Simulation summary

Q: What does LAK on r2SCAN geometries give for an O atom (bonded to 3 In and 1 Ga at 1.81 to 2.38 Å) in a-InGaZnO4 at a low density of 5.53 g/cm³ (defect-free, quenched sample 3) (remark: such values missed their lab check; a learned potential made the glass)?
A: The NQCC C_Q for ¹⁷O is -3.58 MHz.